Simulation summary

PuI2Br [Immm]
functional: HSE06 hybrid DFT
computed Eg (monolayer): 2.54 eV

lutetium(III) bromide [R-3]
functional: r²SCAN+rVV10
computed Eg (monolayer): 4.72 eV
computed minimum vertical band gap of the free-standing layer: 4.78 eV

VPS4 [P-1]
functional: HSE06 hybrid DFT
computed Eg (monolayer): 2.65 eV

SnIr2S5 [P2/m]
functional: HSE06 hybrid DFT
computed Eg (monolayer): 2.00 eV

NiCoS4 [C2/m]
functional: r²SCAN+rVV10
computed Eg (monolayer): 0.00 eV

PuNBr [P4/nmm]
functional: HSE06 hybrid DFT
computed Eg (monolayer): 0.54 eV

BaSrAs [P3m1]
functional: r²SCAN+rVV10
computed Eg (monolayer): 0.00 eV

Ti3Te2 [I4/mmm]
functional: r²SCAN+rVV10
computed Eg (monolayer): 0.00 eV

PbO [Cmcm]
functional: HSE06 hybrid DFT
computed Eg (monolayer): 3.28 eV

BaBi2O4 [C2/m]
functional: HSE06 hybrid DFT
computed Eg (monolayer): 4.41 eV

Sm(NH2SO3)3·H2O [P-1]
functional: HSE06 hybrid DFT
remark: 4f levels left out
computed Eg (monolayer): 6.91 eV

C7H7ClCoN2O4 [C2/c]
functional: HSE06 hybrid DFT
computed Eg (monolayer): 3.98 eV